With r²SCAN+rVV10, we obtain for a neutral S vacancy in Ba2 Bi1 In1 S5 (space group Cmc2₁, orthorhombic) (site 4a at 0 0.5 0.91, S-rich) a ΔEf without atomic relaxation of 3.16 eV and a total magnetic moment change ΔM of 0.0 μB.
With r²SCAN with HSE06 band edges, we obtain for N on Se's site in LaCuOSe (space group P4/nmm) (in the growth that favours it most) a formation energy (EF = Eg/2) of 3.21 eV.
Calculations on the (102) surface of chalcopyrite AgGaS₂ (space group I4̄2d, tetragonal) (top layer S, then Ag₂Ga₂S₂) with r2SCAN meta-GGA yield an occupied surface-state level above the bulk VBM of 0.28 eV and a mean in-plane tensile surface stress of 0.2 N/m.
With r²SCAN with HSE06 band edges, we obtain for an O vacancy in Ba1 O5 Pt1 Sm2 (space group P4/mbm, tetragonal) (site 2b at 0 0 0.5, in the growth that favours it most) (remark: further charges may be stable) a formation energy (EF = Eg/2) of 2.17 eV.
Calculations on Cl on O's site next to Ti on Ga's site in beta-Ga2O3 (space group C2/m) with HSE06 hybrid DFT yield an E_bind (Fermi level at the host's own trapped hole's level, positive = bound) of -0.67 eV, an E_bind (Fermi level in the middle of the gap, positive = bound) of -0.67 eV, an E_bind (Fermi level at the conduction band minimum, positive = bound) of -0.04 eV and an E_bind (neutral pair from neutral constituents, positive = bound) of -0.04 eV.
With DD-RSH-CAM, we obtain for a Cl-for-O substitution in Ba3 O5 Si1 (space group I4/mcm, tetragonal) (site 4c at 0 0 0) (remark: further charges may be stable) a (+1/0) donor level above the valence band of 5.90 eV and a (+1/0) donor level below the conduction band of 0.62 eV.
With r2SCAN meta-GGA, we obtain for the (301) surface of CoPt8 (space group I4/mmm) (ending in CoPt8 over CoPt8) a workfunction of 5.55 eV.
Calculations on H at an interstitial site in Cu3 Sb4 Y3 (space group I4̄3d, cubic) (in the growth that favours it most) with r²SCAN with HSE06 band edges yield a formation energy (EF = Eg/2) of 1.45 eV.
Calculations on a N-for-S substitution in Cu2 Mg1 S4 Si1 (space group I4̄2m, tetragonal) with r²SCAN with HSE06 band edges (remark: further charges may be stable) yield a (0/-1) acceptor level above the valence band of 0.77 eV and a (0/-1) acceptor level below the conduction band of 2.20 eV.
With r²SCAN with HSE06 band edges, we obtain for In on Ag's site in AgAuIn2O4 (space group P-6m2) (in equilibrium with the phases into which the crystal would decompose) (remark: further charges may be stable) an E_f(q = 0, EF = E_VBM) of 3.41 eV.
Calculations on the (110) surface of Cu2Sb-type MnFeAs (top layer Fe, then MnAs) with r2SCAN meta-GGA yield a workfunction of 4.04 eV.
Calculations on a Mg-for-Zr substitution in monoclinic ZrO₂ (in the growth that favours it most) with r²SCAN with HSE06 band edges (remark: further charges may be stable) yield a formation energy (EF = Eg/2) of 0.51 eV.
Calculations on an O-for-F substitution in F6 Ho1 Na1 Rb2 (space group I4/m, tetragonal) (site 4e at 0 0 0.26) with HSE06 hybrid DFT (remark: 4f levels left out) yield a (+2/+1) double donor level above the valence band of 0.70 eV, a (+2/+1) double donor level below the conduction band of 8.19 eV, a (+1/0) donor level above the valence band of 2.01 eV, a (+1/0) donor level below the conduction band of 6.88 eV, a (0/-1) acceptor level above the valence band of 4.80 eV and a (0/-1) acceptor level below the conduction band of 4.09 eV.
Calculations on the (110) surface of T2-V₅SiB₂ (top layer B, then V₄B₂) with r2SCAN meta-GGA yield a workfunction of 4.80 eV.
Calculations on Cu and In on each other's sites in BaCuInF7 (space group C2/c) (charge: 0) with r2SCAN meta-GGA yield a formation energy of a close antisite pair of 0.38 eV.
With r2SCAN meta-GGA, we obtain for the complex formed by a Sn-for-In substitution and a N-for-P substitution in In1 P1 a (+1/0) donor level above the valence band of 1.00 eV.